Calculated properties

HSE06 on r2SCAN+rVV10 geometries predicts that an unsupported (110) nanosheet comprising 4 cationic layers of m-HfO₂ (P21/c) (unpassivated) (remark: not checked against measurements; the k-mesh can miss a band edge) has an E_vac − E_CBM(bulk) averaged over both faces of 1.26 eV.
one-shot HSE06 on r2SCAN+rVV10 orbitals and geometries gives an unsupported (1̄11) nanosheet comprising 5 cationic layers of m-Hf₀.₅Zr₀.₅O₂ (P21/c) (44 Å² in-plane cell with alternate Hf and Zr layers, 4 O removed and 4 NH substituted at each of the two surfaces) (remark: not checked against measurements; sensitive to the arrangement of H; the k-mesh can miss a band edge) an electron affinity from the bulk band edge for the surface with the higher vacuum level of 0.70 eV and an electron affinity (EA) based on the bulk conduction band edge, on the side where the vacuum level is lower of 0.27 eV.